First-principles data

Within HSE06, ordered Mg$_{0.25}$Hg$_{0.25}$Zn$_{0.5}$Te (space group P3m1) is found to have a theoretical lowest direct bandgap of 1.298 eV and a hole effective mass m$_{h}$* harmonically averaged over directions of 0.263 m0. Within r²SCAN+rVV10, the (100) surface of Ga2BN2P (space group Imm2) (4.8 Å film) is found to have a theoretical lowest direct bandgap of 0.991 eV. The (10-11) surface of Li2TeF6 (space group P-31m) (9.6 Å film) was studied in HSEsol, where its theoretical lowest direct bandgap equals 5.351 eV. A (001)-oriented surface of CsC$_{2}$N$_{5}$ (space group C2/c) (6.0 Å thick film) was studied in HSE12, where its theoretical lowest direct bandgap equals 6.325 eV.